First-principles data

Q: What does GGA-PBE give for the (100) face of tetragonal gadolinium palladium phosphide (GdPd₂P₂) (I4/mmm) (8.2 Å film)?
A: The E_vac − EF is 3.98 eV.

Task: estimate the PET-OMat-S (machine-learned potential) result for a Zr_Sc center (site 1 of 2) in rhombohedral gallium scandium oxide (GaSc₃O₆) (R3̄) (1 in 12).
Answer: substitution energy 0.18 eV